Task: estimate the r2SCAN result for cubic SrCu₃Ge₄O₁₂ (Im3̄) (+2% biaxial strain in (001), no Poisson relaxation).
Answer: maximum site-projected spin moment 0.664 μB, ΔE vs. the undeformed cell 11.30 meV per atom and mean in-plane stress σ∥ (positive = tensile) 9.847 GPa

Task: estimate the PBEsol result for tetragonal TiTa₄Fe₅ (P4/mmm) (biaxially strained by +1.2% in the (001) plane).
Answer: maximum site-projected spin moment 1.140 μB and mean in-plane stress σ∥ (positive = tensile) 3.900 GPa

Q: What does PBEsol+SOC give for hexagonal ErV₂ (P6/mmm)?
A: The maximum site-projected spin moment is 2.368 μB and the magnitude of the largest atomic orbital magnetic moment is 2.936 μB.

Q: What does LDA give for orthorhombic CoNi₃Al₂ (Pmmm) (↑↑↓)?
A: The maximum site-projected spin moment is 1.249 μB and the total energy relative to the calculation initialised with parallel magnetic moments is -0.335 meV per Co atom.